crystal	space group	method	remark	energy of mixing ΔE_mix (reference states: SiSb₂O₇ and SiAs₂O₇, both in space group P63/m) [meV atom⁻¹]
Si2Sb3AsO14	P3	DFT-PBEsol	doubtful: the cell and its end members may not have kept one structure	10.11